[rev-vdW-DF2//r2SCAN+rVV10] bare TiN(100), reaction BuCHCH2 → C6H11* + H* (by C-H scission, on the surface's metal atoms; BuCHCH2 = 1-hexene), 1.16 nm² cell (remark: r2SCAN+rVV10 missed its lab check on barriers; crowded by its periodic images): activation barrier (from the adsorbed state) = 1.39 eV
[r2SCAN+rVV10] amorphous InGaZnO4 with 6.9 OH per nm², reaction HfCl4 → HfCl3* + Cl*, 1.16 nm² cell (remark: an unconfirmed saddle; one patch of a glass that a learned potential made; other bonds change too; the slab has a lower form): Hf-O distance at the transition state (a bond that the reaction forms) = 2.09 Å, Cl-Ga distance at the transition state (a bond that the reaction forms) = 2.44 Å, Hf-Cl distance at the transition state (a bond that the reaction breaks) = 3.10 Å, lower bound on the transition state's imaginary frequency = 14 cm-1
[r2SCAN+rVV10 on rescaled rev-vdW-DF2 geometries] B in place of one Mo atom 4.6 Å below the Mo/Si-terminated tetragonal MoSi2(110) surface, B relaxes off the site (remark: the same calculation in rev-vdW-DF2 missed its lab check on pure metals; metastable, as the impurity lies lower away from the site): substitution energy (B taken from gaseous BH3 minus 3/2 H2, Mo returned to solid Mo) = 4.75 eV
[harmonic transition-state theory on r2SCAN+rVV10//rev-vdW-DF2] bimolecular surface step on Al/Co-terminated CoAl(110) that takes Co(tmeda)Cl2* + AlI3* to Co(tmeda)Cl* + AlClI3*, tmeda: tetramethylethylenediamine (remark: the same calculation in rev-vdW-DF2 missed its lab check on barriers; the energy of spin polarization is rev-vdW-DF2's; may be too high, as its change with spin is borrowed; only an estimate, as no saddle converged; the slab's lower magnetic state isn't used; further bonds break past the saddle): log10 of the backward rate constant in s⁻¹ (300 °C, per site at unit coverages) = 10.9
[DFT-PBEsol] coherently strained Re on Ag(111) (remark: the same calculation in r2SCAN+rVV10 missed its lab check on wetting): energy per atom to add monolayer 1 from the unstrained bulk metal (negative if it wets) = 2.16 eV, energy per atom to add monolayer 2 from the unstrained bulk metal = -0.73 eV, energy per atom to add monolayer 3 from the unstrained bulk metal = 0.44 eV, change in surface energy from the first monolayer, against the bulk metal = 4.85 J/m², binding energy per atom of the first monolayer against free atoms (positive if bound) = 6.63 eV, energy per atom to bury the first monolayer under the substrate's top layer = -0.46 eV
[DFT-r2SCAN] corundum (aluminium oxide), cobalt substitutional on aluminum (CoAl), lowest-energy configuration for each charge state (remark: not checked against measurements): relaxation volume (charge 0) = 0.1 Å³, slope of the formation energy with tensile biaxial strain in the (001) plane (charge 0) = -4 meV/%, slope of the formation energy with tensile strain under uniaxial stress along [100] (charge 0) = -2 meV/%
[r2SCAN+rVV10] 2D MoS2 (one monolayer thick) after swapping 0.7 S atoms per square nanometre for O, simulation cell with a 1.40 nm² cross-section parallel to the surface: highest occupied level of the slab (relative to vacuum) = -6.13 eV, lowest unoccupied level of the slab (relative to vacuum) = -4.50 eV
[r2SCAN+rVV10//rev-vdW-DF2] atomic H adsorbed on Ru(0001) precovered with 1.9 dmbd per nm², 1.59 nm² cell, dmbd: 2,3-dimethylbutadiene (remark: the same calculation in rev-vdW-DF2 missed its lab check on clean surfaces): formation energy (against H2(g)) = -0.74 eV
[optB88-vdW//rev-vdW-DF2] the reaction Mo(NH2)Cl5* → Mo(HCl)(NH)Cl4* on Mo/N-terminated β-Mo2N(001) (remark: the same calculation in rev-vdW-DF2 missed its lab check; only an estimate, as no saddle converged; further bonds break past the saddle): activation barrier from the adsorbed reactant = 1.27 eV
[ωB97M-V//ωB97X-D3(BJ)] gaseous AlCl3(py), name: trichloro(pyridine)aluminium (remark: not checked against measurements): vertical ionization energy = 10.56 eV, adiabatic ionization energy = 9.78 eV, vertical electron affinity = 0.87 eV, adiabatic electron affinity = 1.38 eV, anion vertical detachment energy = 1.69 eV
[DFT-r2SCAN] m-zirconium oxide, tellurium substitutional on oxygen (TeO), O site, CN = 3 (Zr), d_avg = 2.09 Å, M = 1 μB (q = +1), 0 μB (q = 0) (remark: it has rearranged away from the named sites; one charge is never the lowest (negative U); such barriers missed their lab check, and real ones can be far lower): Marcus capture barrier (electron capture at charge +1) = 0.40 eV
[HSE06 ΔSCF on r2SCAN+rVV10 geometries] bare β-Si3N4 (0001) surface, S atom (in SH; bonded to H, and to Si of the surface; donating an H bond to N) of reacted H2S (split into SH (on Si) and H (on N)), areal coverage of 0.67 per square nanometer (remark: its lab check passed, but had no case like this; the surface is metastable, as it has a lower form; other products may be lower): core-level S 2p3/2 binding energy (from the vacuum level of the adsorbate-free surface, calibrated to one measured line) = 167.35 eV
[ωB97M-V//r2SCAN+rVV10] acetylacetone (enol) adsorbed on bare β-Ga2O3(010), adsorbed as the whole molecule, 0.73 per square nanometre (remark: the surface is metastable, as it has a lower form; at best metastable, as a reacted form is lower in r2SCAN+rVV10; a bond of the surface opens): adsorption energy (negative if bound) = -2.46 eV
[DFT-r2SCAN] Pd3In (#221), crystal structure from r2SCAN: mean Fermi velocity = 5.94 ×10⁵ m/s
[r2SCAN+rVV10 on rescaled r2SCAN geometries] aluminium (Al) (#225), oxygen interstitial (O(i)), O absorbed from O2 gas into its preferred site, coordinated to 4 Al (remark: the same calculation in r2SCAN missed its lab check on heats of solution): solution energy (without zero-point energy) = -3.64 eV, solution energy (with zero-point energy from r2SCAN) = -3.61 eV
[ωB97M-V/C-PCM//B3LYP-D4] the aqueous cleavage of the Sn-O bond of Sn(OH)3-OSn(OH)3 (a cluster model of SnO2) by H2O2 (keeping its O-O bond), 3 further explicit waters, etchant at 1 mol/L, a path on which the metal first binds the new group (remark: this method missed its lab check; includes the metal's uptake of water; the metal may hold too few waters; forms with a further bridge, which can be much lower, were left out): Gibbs energy of the reactant complex relative to the separated reactants (25 °C) = -87.0 kJ/mol, Gibbs energy of the first transition state relative to the separated reactants (Sn-O forms, 25 °C) = -41.4 kJ/mol, Gibbs energy of the first intermediate relative to the separated reactants (with the bond whole and a new group other than water on the metal, 25 °C) = -81.7 kJ/mol, Gibbs energy of the second transition state relative to the separated reactants (H transfer, 25 °C) = -56.2 kJ/mol, Gibbs energy of the second intermediate relative to the separated reactants (with the bond whole and a new group other than water on the metal, 25 °C) = -82.1 kJ/mol, Gibbs energy of the third transition state relative to the separated reactants (Sn-O breaks, 25 °C) = -33.0 kJ/mol